With r²SCAN+rVV10, we obtain for antifluorite K2IrCl6 a net magnetization of 0.11 μB per atom. With r²SCAN+rVV10 shifted to the HSE06 gap, we obtain for triclinic C6H16CoN10O8 in P-1 a refractive index in the long-wavelength limit of 1.61, an ion-clamped dielectric constant of 2.60, a refractive index at a wavelength of 589 nm of 1.63, an optical birefringence (λ → ∞) of 0.205, an optical anisotropy Δn (589 nm) of 0.213 and an Abbe number Vd of 69.